1. In2Si4O9 (P6_3/m, hexagonal): DFT-r2SCAN volume 12.4 Å^3/atom
2. Na5SbO5 (C2/c, monoclinic): DFT-r2SCAN volume 13.9 Å^3/atom